First-principles data

The reaction Si-H* + VOCl3 → Si-VOCl2* + HCl (ligand exchange on a hydrogen-ended surface) on Si(100)-(2×1), with one H on each dimer atom (1.18 nm² cell) was studied in transition-state theory on r2SCAN+rVV10 (remark: not checked against measurements), where its log10 of the rate constant in s⁻¹ from the adsorbed state at 300 °C equals 1.2 and its log10 of the rate constant in s⁻¹ from the adsorbed state at 400 °C equals 2.9. the ZrF3-NH2 + H2O2 reaction (aq, Zr–N cleavage, O–O retained, cluster model of oxidized Zr nitride surface) (3 further explicit waters, etchant at 1 mol/L, a path on which the metal first binds the new group) was studied in ωB97M-V/SMD//B3LYP-D4 (remark: this method missed its lab check; includes the metal's uptake of water; the metal may hold too few waters), where its ΔE_elec of the reactant complex vs. separated reactants equals -206.4 kJ mol⁻¹, its electronic energy of TS1 (Zr–O bond formation) relative to the isolated reactants equals -189.5 kJ mol⁻¹, its electronic energy change from the separated reactants to the first intermediate (metal bearing a new group other than water, bond still intact) equals -192.1 kJ mol⁻¹, its electronic energy ΔE of the second TS (transfer of 3 H) measured from the separated reactants equals -162.2 kJ mol⁻¹, its electronic energy of the second intermediate (bond intact, new non-water ligand on the metal) relative to separated reactants equals -223.9 kJ mol⁻¹ and its relative electronic energy of TS3 (Zr-N scission, separated reactants set to zero) equals -181.0 kJ mol⁻¹. An O atom (bonded to 1 In and 2 Ga; 3.72 Å from the defect) at interstitial H (charge -1; as a hydroxyl; nearest metals Ga at 2.3 Å, In at 2.7 Å, In at 2.8 Å, In at 3.1 Å and Ga at 3.2 Å) in a-In–Ga–Zn–O with cation ratio In:Ga:Zn = 2:3:1 was studied in r²SCAN (remark: such values missed their lab check; a learned potential made the glass; it may ionize in a larger cell; metals trap two of the electrons, and in HSE06 such forms are almost never as stable as charge +1), where its ¹⁷O C_Q equals 3.90 MHz and its electric field gradient asymmetry parameter equals 0.63. Within r2SCAN ΔSCF on r2SCAN+rVV10 geometries, a C atom (bonded to 3 H and C; one of 3 alike) of intact adsorbed dicobalt hexacarbonyl tert-butylacetylene on fluorinated monoclinic HfO2(-111), with 18.3 F per nm² (coverage 0.76 per nm²) (remark: not checked against measurements; the surface is metastable, as it has a lower form; a bond of the surface opens) is found to have an initial-state part of the C 1s shift (relative to C bonded to 3 H and C in gaseous CCTBA) of 0.78 eV. Within harmonic transition-state theory on r2SCAN+rVV10//rev-vdW-DF2, the reaction Mo((CH3)3CN)2(N(CH3)2)2* → Mo((CH3)3CN)2(CH3NCH2)(N(CH3)2)* + H* on Mo(321) precovered with 5.4 Al per nm² (1.67 nm² cell) (remark: the same calculation in rev-vdW-DF2 missed its lab check on clean surfaces' barriers; may be too fast, as any rise to the separated fragments isn't counted) is found to have a 200 °C forward rate constant, log10(k/s⁻¹) of 9.6, a 300 °C forward rate constant, log10(k/s⁻¹) of 10.3, a 400 °C forward rate constant, log10(k/s⁻¹) of 10.8 and a log10 of the reaction probability per gas-surface collision at 300 °C of 0.0. Within HSE06, a carbon substitutional on oxygen in hexagonal La2O3 (net spin 2 μB at charge 0 and 1 μB at charge -1) (remark: such values missed their lab check) is found to have an E_rel (q = 0, from the q = -1 geometry) of 0.74 eV, a Huang–Rhys factor S for relaxation in charge state 0 from the geometry of charge state -1 of 22, an effective mode energy in charge state 0, one-dimensional 0/-1 configuration coordinate of 25 meV, an E_rel (q = -1, from the q = 0 geometry) of 0.75 eV, a Huang–Rhys factor S for relaxation in charge state -1 from the geometry of charge state 0 of 23 and an effective mode energy in charge state -1, one-dimensional 0/-1 configuration coordinate of 25 meV. Within HISS, a vacant carbon site neighboring a silicon-on-carbon antisite defect in 4H-SiC (on the hexagonal site of C and the quasi-cubic site of C, net spin 0 μB at charge 0 and 1 μB at charge -1) (remark: such values missed their lab check) is found to have an E_rel (q = 0, from the q = -1 geometry) of 0.58 eV, a Huang–Rhys factor S for relaxation in charge state 0 from the geometry of charge state -1 of 13, an effective mode energy in charge state 0, one-dimensional 0/-1 configuration coordinate of 40 meV, an E_rel (q = -1, from the q = 0 geometry) of 0.55 eV, a Huang–Rhys factor S for relaxation in charge state -1 from the geometry of charge state 0 of 13 and an effective mode energy in charge state -1, one-dimensional 0/-1 configuration coordinate of 39 meV. the gas-phase oxygen transfer Pt(CH3)2(CO)2 + N2O → PtO(CH3)2(CO)2 + N2 was studied in transition-state theory with Eckart tunneling on PBE0-D3(BJ)//ωB97X-D3(BJ) (remark: the same calculation in ωB97M-V missed its lab check on rates; a far lower saddle may exist), where its log10 k at 100 °C (high-pressure limit, k in cm³ molecule⁻¹ s⁻¹) equals -46.6, its log10 k at 200 °C (high-pressure limit, k in cm³ molecule⁻¹ s⁻¹) equals -39.5, its log10 k at 300 °C (high-pressure limit, k in cm³ molecule⁻¹ s⁻¹) equals -34.8 and its log10 k at 400 °C (high-pressure limit, k in cm³ molecule⁻¹ s⁻¹) equals -31.4. Nb on Ge's site in diamond-cubic Ge (Fd-3m) (in its lowest form at each charge) was studied in HSE06, where its Fermi level above EV at which the stable charge state changes between 0 and -1, for a hydrostatic volume change of -1.5% equals 0.152 eV, its Fermi level above EV at which the stable charge state changes between 0 and -1, for a hydrostatic volume change of +1.5% equals 0.137 eV, its (0/-1) transition level above the valence band maximum under -2% biaxial (001) in-plane strain, for the lowest-energy orientation equals 0.124 eV, its (0/-1) charge transition level above the VBM at -1% strain under uniaxial stress along [110], most favorable defect orientation equals 0.097 eV and its (0/-1) charge transition level above the VBM at +1% strain under uniaxial stress along [110], most favorable defect orientation equals 0.105 eV. Within r²SCAN, BAs (F-43m) with C on 6.25% of the B sites (2.3×10²¹ cm⁻³) (periodic array of neutral dopants, at the undoped r2SCAN lattice, no spin-orbit coupling) (remark: not checked against measurements) is found to have a shift of the lowest split CBM level upon doping of -0.214 eV, an unfolded spectral weight of the lowest component of the split conduction band minimum of 87 %, an energy of the second-lowest split conduction-band-edge level in the doped crystal relative to the undoped edge of 0.644 eV and a spectral weight of the second-lowest level formed by splitting of the conduction band edge Ec of 11 %. Within HSE06 ΔSCF on r2SCAN+rVV10 geometries, a surface N atom (bonded to 3 Ga, and to W of the adsorbate; 0.2 Å above the adsorbate-free surface's top heavy atom) beside the adsorbed product of the step WF6 → WF5* + F* on GaN(10-10) (clean surface) (coverage 1.01 per nm²) (remark: its lab check passed, but had no case like this; the product may have lower forms) is found to have a binding energy Eb of the nitrogen 1s level with respect to the vacuum level of the surface without adsorbates (calibrated to one measured line) of 402.94 eV and a N 1s BE shift from the substrate signal of 1.16 eV. the Σ19 (331)[1-10] symmetric tilt grain boundary in fcc Ir (pulled along its normal at 0 K with the lateral lattice held, 28-site bicrystal 2.7 Å across at its narrowest with boundaries 13 Å apart, 450 eV cutoff) was studied in GGA-PBEsol (remark: not checked against measurements; usually a few % past an instability), where its ideal tensile strength (ITS, max. normal stress) equals 39.2 GPa. Within r²SCAN, an O atom (bonded to 3 In and 1 Zn; 3.14 Å from the defect) at two interstitial H from a split H2 (charge 0; as one H on metal and a hydroxyl; the metals nearest to either H are Zn at 1.6 Å, Zn at 2.4 Å, In at 2.5 Å, Zn at 2.6 Å and In at 2.7 Å) in amorphous indium-zinc oxide (2:1 In:Zn) (remark: such values missed their lab check; a learned potential made the glass) is found to have a ¹⁷O C_Q of 0.79 MHz and an electric field gradient asymmetry parameter of 0.38. An In atom (with a share of the trapped electrons; neighbours O at 2.14, 2.16, 2.22 and 2.56 Å; nearest metal Zn at 2.81 Å; 1.44 Å from the defect) at an O vacancy (charge 0; the missing O was bonded to 1 In and 3 Zn; nearest metals In at 1.4 Å, Zn at 1.9 Å, Zn at 2.0 Å, Zn at 2.2 Å and Zn at 3.2 Å) in a-In–Ga–Zn–O with cation ratio In:Ga:Zn = 2:1:3 was studied in r²SCAN (remark: not checked against measurements; a learned potential made the glass; with the core hole its sign may differ), where its In 1s binding energy shift without final-state effects, relative to the In average in the defect-free film equals 0.42 eV and its initial-state ΔBE(In 1s) vs. the same atom without the defect equals 0.34 eV. An O atom (bonded to 3 Al at 1.76 to 1.99 Å; 2.4 Å from the defect's centre; 5.1 Å into the amorphous Al2O3 from the interface) at an O vacancy (charge 0; 6.7 Å into the amorphous Al2O3 from the interface) in a stack of Al2O3/Si(001) interface was studied in r2SCAN ΔSCF on HSE06 geometries (remark: atoms' shifts narrowly missed their lab check; one small model of the interface; includes a wider rearrangement of the stack), where its O 1s binding energy shift relative to the average inside the defect-free amorphous Al2O3 equals -0.51 eV. H out-diffusion at the Ni-terminated (100) face of δ-Ni2Si (axes b < a < c, the most weakly bound atom of an adsorbed layer of 9.6 H atoms/nm² (5 per cell), with the others left on the surface, from its most stable site up to 2.15 Å deep to that on the surface) was studied in RPBE on rescaled rev-vdW-DF2 geometries (remark: not checked against measurements), where its overall ΔE‡ (no ZPE correction) equals 0.35 eV. Within r2SCAN on HSE06 geometries, Ge on Al's site next to N on O's site in alpha-Al2O3 (R-3c) (charge +1, spin 1/2, about C1 symmetry, nucleus: Al with 5 O at 1.82 to 1.98 Å and 1 N at 2.05 Å, 2.05 Å from the atom with the most spin) is found to have an integrated spin magnetization in the atom's Voronoi volume of 0.005 electrons. Within DD-PBE0 on HSE06 geometries, a vacant oxygen site neighboring a lithium substitutional on gallium in beta-Ga2O3 (charge +2, spin 1, on the Ga site with 4 O at a mean 1.84 Å and the O site with 3 Ga at a mean 1.91 Å, about Cs symmetry, nucleus: Li with 3 O at 1.76 to 1.84 Å, part of the defect, 1.84 Å from the atom with the most spin) is found to have a ⁷Li isotropic hyperfine coupling constant of -4.84 MHz, a ⁷Li dipolar hyperfine coupling T (A∥ = a_iso + 2T) of 1.91 MHz, a quadrupole coupling constant χ(⁷Li) of -0.40 MHz and an integrated spin magnetization in the atom's Voronoi volume of -0.006 electrons. Platinum in an interstitial position in Bi3SbTe6 (R-3m, #166) (an ordered alloy) was studied in DD-RSH-CAM (remark: this charge state isn't settled), where its shortest Pt–Te bond length, q = +1 equals 2.79 Å and its shortest Pt–Sb bond length, q = 0 equals 2.56 Å. The band of the Si-O stretch of O bonded to La and Si (the higher in wavenumber of 2 such; one mode per cell) at the reacting site after the step La-O-H* + Hf(NMe2)4 → La-O-Hf(NMe2)3* + HNMe2 (earlier: LaCp3 binds at O-H and loses Cp as CpH, then H2O replaces the grafted group's Cp with OH, releasing CpH (twice)) on α-cristobalite SiO2(101) with 4.9 single silanols per nm² (1.6 nm² cell) was studied in GGA-PBEsol (remark: such values missed their lab check in r2SCAN+rVV10; another conformer than in r2SCAN+rVV10; other bonds also changed, which the equation doesn't show; the product may have lower forms), where its harmonic normal-mode frequency equals 1010 1/cm. the gas-phase reaction Cu(P(CH3)3)Cp → Cu(P(CH3)3) + Cp was studied in a collision-limit estimate on CCSD(T)//PBE0-D3(BJ) with Lindemann falloff (remark: not checked against measurements), where its log10 of an upper bound on the rate constant in s⁻¹ at 300 °C, in 100 Pa of N2 equals -17.2. Within PBEsol ΔSCF on HSE06 geometries, an O atom (bonded to 3 Hf at 2.04 to 2.16 Å; 6.0 Å into the amorphous HfO2 from the interface) in a stack of amorphous In3GaZn2O8 with an amorphous HfO2 overlayer (remark: atoms' shifts narrowly missed their lab check; one small model of the interface) is found to have an O 1s chemical shift from the average binding energy in the bulk-like region of the amorphous HfO2 of -0.34 eV, an initial-state component of the oxygen 1s chemical shift from the mean peak position inside the amorphous HfO2 of -0.32 eV and a core-hole screening contribution to the O 1s shift with respect to the average line in the interior of the amorphous HfO2 of -0.02 eV. Within r2SCAN+rVV10, Ru(EtCp)2 adsorbed on bare θ-TaN(0001), ending in Ta (coverage 1.12 per nm², intact) (remark: the program warned about an electronic state; partly dissociated, with a bond stretched by over 18%; the surface is metastable, as it has a lower form) is found to have an E_def,surf of 0.24 eV, a molecular deformation energy on adsorption of 10.16 eV and an interaction energy between the deformed adsorbate and the deformed surface of -16.33 eV. A surface Al atom (bonded to 3 N, and to Cl of the adsorbate; level with the adsorbate-free surface's top heavy atom) beside reacted SiHCl3 (split into Cl2HSi (on Al and N) and Cl (on Al)) on AlN(10-10) (clean surface) (coverage 1.08 per nm²) was studied in r2SCAN ΔSCF on r2SCAN+rVV10 geometries (remark: its lab check passed, but had no case like this; other products may be lower), where its Al 2p3/2 BE shift from the substrate signal equals 1.24 eV, its initial-state contribution to the substrate-referenced aluminum 2p3/2 binding-energy shift equals 1.07 eV and its Al 2p3/2 final-state shift vs. the substrate line equals 0.17 eV. Within harmonic transition-state theory on rev-vdW-DF2, the reaction COH* → CO* + H* on Si-terminated HfSi(210) (axes b < c < a) (remark: this method missed its lab check on barriers) is found to have a 200 °C forward rate constant, log10(k/s⁻¹) of 8.6, a 300 °C forward rate constant, log10(k/s⁻¹) of 9.4, a 400 °C forward rate constant, log10(k/s⁻¹) of 10.0 and a log10 kb (s⁻¹ per site, unit coverages) at 300 °C of 1.5. An O atom (bonded to 3 In; 3.02 Å from the defect) at an O vacancy holding one H (charge +1; as H on metal; the missing O was bonded to 1 In and 2 Zn; nearest metals Zn at 1.8 Å, Zn at 1.9 Å, In at 2.4 Å, In at 3.4 Å and Zn at 3.5 Å) in amorphous indium-zinc oxide (1:1 In:Zn) was studied in r²SCAN (remark: such values missed their lab check; a learned potential made the glass), where its ¹⁷O C_Q equals 5.81 MHz and its electric field gradient asymmetry parameter equals 0.35. Within r2SCAN molecular dynamics, the recoil ejection of Mg from the surface of (100) face of MgO with no adsorbed species (kick 50° from the outward normal at a random open azimuth to the Mg atom, which has 5 Mg-O bonds to the surface and lies 0.04 Å below the highest atom, 1.41 nm² cell at 0 K, one trajectory after a recoil of 18.21 eV) is found to have a potential energy gain after 6.9 fs of 2.73 eV, a potential energy gain after 13.82 fs of 5.31 eV, a potential energy gain after 20.59 fs of 6.77 eV, a potential energy gain after 28.21 fs of 8.64 eV, a potential energy gain after 36.98 fs of 10.58 eV and a potential energy gain after 47.12 fs of 11.98 eV. Ru transport along the Σ5 (001) twist grain boundary in fcc Rh was studied in r²SCAN (remark: this method missed its lab check; may depend on the cell's width), where its diffusion activation energy along [310], including any defect formation equals 2.27 eV. An O atom (bonded to 1 In and 2 Ga; to 3 Ga without the defect; 3.94 Å from the defect) at an O vacancy holding one H (charge -1; as H on metal; the missing O was bonded to 1 In and 2 Ga; nearest metals Ga at 1.7 Å, In at 2.0 Å, Ga at 3.0 Å, Ga at 3.5 Å and Ga at 3.5 Å) in amorphous In-Ga oxide (In:Ga = 1:1) was studied in r²SCAN (remark: such values missed their lab check; a learned potential made the glass; it may ionize in a larger cell; metals trap two of the electrons, and in HSE06 such forms are almost never as stable as charge +1; includes a lasting rearrangement of the glass), where its ¹⁷O C_Q equals 3.99 MHz and its electric field gradient asymmetry parameter equals 0.74. Hf-doped rutile GeO2 (P42/mnm) with 6.25% of the Ge sites substituted (2.2×10²¹ cm⁻³) (periodic array of neutral dopants, at the undoped r2SCAN lattice, no spin-orbit coupling) was studied in LAK on r2SCAN geometries (remark: not checked against measurements), where its folding-corrected conduction band slope dE/dk relative to the undoped band's, at the energy one electron per dopant would fill up to equals 0.97, its Bloch character of the unfolded conduction band at the filling level for one electron per dopant atom equals 90 %, its projection of the conduction band onto Hf atoms at the Fermi energy for one electron per dopant atom equals 1.7 % and its pre-doping CB weight on the replaced atom at EF for 1 e⁻ per dopant equals 3.4 %. Within optB86b-vdW, a ZrSSe/ZrS2 van der Waals bilayer sliding from AbC AcB to AbC BaC stacking, upper ZrSSe layer with S facing ZrS2, Se facing vacuum and Zr in between (sites lettered from the bottom, anions in capitals, strained to a common lattice) (remark: not checked against measurements; sensitive to the choice of valence shells) is found to have an interlayer binding energy density in AbC BaC stacking of 20.75 meV/Å^2, an activation energy for interlayer sliding from AbC BaC stacking of 12.33 meV per unit cell, an areal energy barrier to sliding, leaving the AbC BaC stacking configuration of 1.051 meV/Å^2, an activation energy for interlayer sliding from AbC AcB stacking of 11.25 meV per unit cell and a maximum lateral shear stress between the layers, starting from AbC BaC stacking of 244 MPa. the decomposition of SiH2Cl2* to SiHCl2* + H* over silicon-terminated Mo3Si(110) with preadsorbed iodine (5.9 atoms/nm²) (1.35 nm² cell) was studied in harmonic transition-state theory on RPBE//rev-vdW-DF2 (remark: any barrier to entering the layer is left out), where its log10 of the unblocked reaction probability per gas-surface encounter at 300 °C (no blocking by the layer) equals -23.3.